Q: What does LDA give for intermetallic IrCu2Al (I4/mmm)?
A: The density of states within about 0.2 eV of the Fermi level is 0.490 states/eV per atom and the mean Fermi velocity is 5.366 10⁵ m/s.

Q: What does r2SCAN give for intermetallic Pd2AuSn2 (C2/m)?
A: The lattice constant a is 7.888 Å, the lattice constant b is 4.552 Å, the lattice constant c is 5.507 Å, the density is 10.87 g/cm³, the mean distance to the nearest neighbour is 2.744 Å and the mean distance from Au to its 6 nearest neighbours is 2.812 Å.

Task: estimate the PBEsol result for intermetallic Y5Ag (P4/mmm).
Answer: resistivity times mean free path, ρλ (along c) 33.74 10⁻¹⁶ Ω m², Poisson's ratio (Hill average) 0.274, longitudinal speed of sound in a polycrystal 3.886 km/s, transverse speed of sound in a polycrystal 2.168 km/s and elastic Debye temperature 235.6 K

Q: What does HSE06 give for InMgBr2Cl (P4/mmm) (+2% uniaxial strain along [110])?
A: The calculated smallest direct gap is 3.545 eV, the energy relative to the unstrained cell is 1.269 meV/atom and the uniaxial stress, positive in tension is 0.717 GPa.

Task: estimate the PBEsol result for intermetallic FeAl3 (P4_2/mnm) (remark: doubtful: the gap is so narrow that the bands may be crossed or inverted).
Answer: calculated band gap 0.1 eV

Task: estimate the HSE12 result for intermetallic ScPt2Ga (P4/mmm).
Answer: lowest optical phonon at the zone centre (negative if imaginary) 90.90 cm⁻¹

Task: estimate the PBEsol result for intermetallic TaVNi2Al2 (P-4m2).
Answer: lowest optical phonon at the zone centre (negative if imaginary) 136.7 cm⁻¹

Task: estimate the PBEsol result for ordered Mg0.75Hg0.25O (P3m1).
Answer: lowest optical phonon at the zone centre (negative if imaginary) 14.87 cm⁻¹